RPBE + defect scattering theory gives a Mg_Al center in tetragonal copper dialuminide (CuAl2) [I4/mcm] (remark: not checked against measurements) a residual resistivity in the dilute limit (averaged over directions) of 2.23 μΩ cm per at.%.